DFT results

## BaCe2FeS5 (I4/mcm), (213) surface, ending in S over BaFeS and CeS
DFT (r2SCAN) results
E$_{vac}$ − E$_{F}$: 3.85 eV

## SnTa$_{3}$S$_{6}$ (P6$_{3}$/mcm), (0001) surface plane, terminated by half a plane of Sn, with 3 S beneath
DFT (r2SCAN) results
E$_{vac}$ − E$_{F}$: 4.21 eV

## half-Heusler DyPtSb, (311) surface plane, terminated by half a plane of Pt, with Sb beneath
DFT (r2SCAN) results
E$_{vac}$ − E$_{F}$: 4.42 eV

## Ba$_{5}$InGa$_{2}$ (I4/mcm), (101) surface plane, In-terminated, with Ba beneath
DFT (r2SCAN) results
E$_{vac}$ − E$_{F}$: 2.82 eV

## Gd$_{2}$Cu$_{2}$Cd (P4/mbm), (201) surface plane, Cu-terminated, with Gd beneath
DFT (r2SCAN) results
E$_{vac}$ − E$_{F}$: 3.37 eV

## Sr$_{2}$InGa$_{2}$ (C2/m), (001) surface plane, Sr-terminated, with In beneath
DFT (r2SCAN) results
E$_{vac}$ − E$_{F}$: 2.65 eV

## SrAu$_{6}$In$_{4}$ (P$\bar{6}$), (0001) surface plane, Au$_{3}$In$_{3}$-terminated, with SrAu$_{3}$In beneath
DFT (r2SCAN) results
E$_{vac}$ − E$_{F}$: 4.41 eV

## Ti$_{2}$ZnGa$_{3}$ (Cmmm), (001) surface plane, Ti$_{2}$Ga-terminated, with ZnGa$_{2}$ beneath
DFT (r2SCAN) results
E$_{vac}$ − E$_{F}$: 4.36 eV